We ran rev-vdW-DF2//r²SCAN+rVV10 on an inhibitor layer of (dimethylamino)dimethyl(octyl)silane (bound by SiMe2(nOct)(NMe2) + H* → SiC10H23* + C2H7N) on methylated a-SiO₂ slab modeling SiOCH, bearing 2.8 Si-CH₃ groups and 1.4 OH groups per nm² (1.45 nm² cell) (remark: r2SCAN+rVV10 missed its lab check on layers' densities and losses; one more molecule would fit; one patch of a glass that a learned potential made; the slab may have a lower form) and found that its θ_sat, until sites run out or further molecules gain over 0.6 eV less than the first is 0.7 molecules per nm².

When an inhibitor layer of 1-octanethiol (bound by OctSH + NH2* → C8H17S* + NH3) on a-Si₃N₄ with 4.3 NH₂/nm² and 4.3 NH/nm² (1.16 nm² cell) is calculated with HSE06-D3(BJ)//r²SCAN+rVV10 (remark: r2SCAN+rVV10 missed its lab check on layers' densities and losses; one patch of a glass that a learned potential made; the slab has a lower form; this layer may not form), the θ_sat, until sites run out or further molecules gain over 0.6 eV less than the first is 3.4 molecules per nm².

When an inhibitor layer of (dimethylamino)trimethylsilane (bound by SiMe3(NMe2) → SiC5H14N* + ½ H2) on bare W(110) (1.48 nm² cell) is calculated with rev-vdW-DF2//r²SCAN+rVV10 (remark: r2SCAN+rVV10 missed its lab check on layers' densities and losses), the θ_sat, until sites run out or further molecules gain over 1.2 eV less than the first is 2.0 molecules per nm².

When an inhibitor layer of benzotriazole (bound by benzotriazole → C6H4N3* + ½ H2) on TiN(100) (clean surface) (1.78 nm² cell) is calculated with optB88-vdW//r²SCAN+rVV10 (remark: r2SCAN+rVV10 missed its lab check on layers' densities and losses; its electronic state is in doubt), the θ_sat, until sites run out or further molecules gain over 1.3 eV less than the first is 5.0 molecules per nm².

When an inhibitor layer of ethanol (bound by EtOH → C2H5O* + ½ H2) on bare (111) face of copper (1.48 nm² cell) is calculated with rev-vdW-DF2//r²SCAN+rVV10 (remark: r2SCAN+rVV10 missed its lab check on layers' densities and losses), the θ_sat, until sites run out or further molecules gain over 0.5 eV less than the first is 4.7 molecules per nm².

When an inhibitor layer of butanethiol (bound by BuSH + F* → C4H9S* + HF) on fluorine-functionalized amorphous HfO₂ at a coverage of 6.7 F/nm² (1.19 nm² cell) is calculated with rev-vdW-DF2//r²SCAN+rVV10 (remark: r2SCAN+rVV10 missed its lab check on layers' densities and losses; one patch of a glass that a learned potential made; sensitive to the site; the full layer is unfavourable at 200 °C and 100 Pa; the slab has a lower form; this layer may not form), the θ_sat, until sites run out or further molecules gain over 0.8 eV less than the first is 4.2 molecules per nm².

When an inhibitor layer of phenol (bound by phenol + OH* → C6H5O* + H2O) on amorphous Al2O3 with 7.2 OH per nm² (1.11 nm² cell) is calculated with rev-vdW-DF2//r²SCAN+rVV10 (remark: r2SCAN+rVV10 missed its lab check on layers' densities and losses; one patch of a glass that a learned potential made; the slab has a lower form), the θ_sat, until sites run out or further molecules gain over 0.7 eV less than the first is 3.6 molecules per nm².

We ran r²SCAN+rVV10 on an inhibitor layer of imidazole (bound by imidazole → C3H3N2* + ½ H2) on bare (110) face of molybdenum (1.54 nm² cell) (remark: this method missed its lab check on layers' densities and losses) and found that its θ_sat, until sites run out or further molecules gain over 2.0 eV less than the first is 5.9 molecules per nm².

We ran optB88-vdW//r²SCAN+rVV10 on an inhibitor layer of butanethiol (bound by BuSH + OH* → C4H9S* + H2O) on Cu₂O(100) model of the Cu native oxide, with 5.6 bridging OH sites per nm² (1.43 nm² cell) (remark: r2SCAN+rVV10 missed its lab check on layers' densities and losses) and found that its θ_sat, until sites run out or further molecules gain over 0.5 eV less than the first is 5.6 molecules per nm².

We ran rev-vdW-DF2//r²SCAN+rVV10 on an inhibitor layer of ethanol (bound by EtOH + OH* → C2H5O* + H2O) on monoclinic ZrO₂(1̄11), hydroxylated (4.5 bridging OH per nm²) (1.33 nm² cell) (remark: r2SCAN+rVV10 missed its lab check on layers' densities and losses) and found that its θ_sat, until sites run out or further molecules gain over 0.8 eV less than the first is 4.5 molecules per nm².

When an inhibitor layer of butanethiol (bound by BuSH + Cl* → C4H9S* + HCl) on Cl-passivated Si(100)-2×1 with each dimer atom bonded to one Cl (1.18 nm² cell) is calculated with ωB97M-V//r²SCAN+rVV10 (remark: r2SCAN+rVV10 missed its lab check on layers' densities and losses; the full layer is unfavourable at 200 °C and 100 Pa; this layer may not form), the θ_sat, until sites run out or further molecules gain over 0.5 eV less than the first is 6.8 molecules per nm².

We ran r²SCAN+rVV10 on an inhibitor layer of aniline (bound by aniline → aniline*) on bare Pt(111) (1.67 nm² cell) (remark: this method missed its lab check on layers' densities and losses) and found that its θ_sat, until sites run out or further molecules gain over 1.0 eV less than the first is 1.8 molecules per nm².